{"formula": "tin silicate model compound Si(OH)3-OSn(OH)3 undergoing Si–O cleavage by H3PO4 in aqueous medium", "case": "3 added explicit waters, c(etchant) = 1 mol/L, along the associative path", "xc": "ωB97M-V/C-PCM//B3LYP-D4", "remark": "this method missed its lab check; in ωB97M-V/SMD it lies below a neighboring minimum, so is no barrier from that side; includes the metal's uptake of water; the metal may hold too few waters; forms with a further bridge, which can be much lower, were left out", "ΔG‡(TS2, H transfer) measured from the separated reactants at 25 °C [kJ mol⁻¹]": -29.6, "ΔG‡ of TS4 (H transfer) measured from the separated reactants at 25 °C [kJ mol⁻¹]": 0.6}
{"formula": "θ-Al2O3", "sg": "C2/m", "case": "Mg on Al's site next to interstitial H, charge +1, spin 1/2, on the Al site with 6 O at a mean 1.93 Å, about C1 symmetry, nucleus: H with 1 O at 0.98 Å, part of the defect, 3.67 Å from the atom with the most spin", "xc": "DD-PBE0 on HSE06 geometries", "remark": "HSE06, which gave the structure, may spread the hole too far", "isotropic ¹H HFCC a_iso [MHz]": -0.02, "¹H anisotropic hyperfine constant b (A∥ = a + 2b) [MHz]": 1.35, "spin density integrated over the atom's Voronoi cell [electrons]": 0.000}
{"formula": "the reaction Hf(N(CH3)2)(NH2)(Cp)* + H* → Hf(NH2)(Cp)* + HN(CH3)2* on Hf/N-terminated HfN(100)", "xc": "RPBE//rev-vdW-DF2", "remark": "this method puts whole depositions too far uphill", "energy change of the surface reaction, each species adsorbed on its own [eV]": 0.80}
{"formula": "In-Zn-O in the amorphous phase (In:Zn at. ratio 1:2)", "case": "O atom (bonded to 3 Zn; 1.67 Å from the defect) at interstitial H (charge -1; as a hydroxyl; nearest metals Zn at 2.2 Å, Zn at 2.5 Å, Zn at 2.6 Å, In at 2.8 Å and In at 2.9 Å)", "xc": "HSE06 on r²SCAN geometries", "remark": "such values missed their lab check; a learned potential made the glass; it may ionize in a larger cell; metals trap two of the electrons, and in HSE06 such forms are almost never as stable as charge +1", "¹⁷O QCC (C_Q) [MHz]": 4.59}